DFT results

[HISS] Ag12In6Sn in R-3, neutral In-on-Ag antisite (10-fold site), 38-atom cell: density of states within about 0.4 eV of the Fermi level = 0.230 states/eV per atom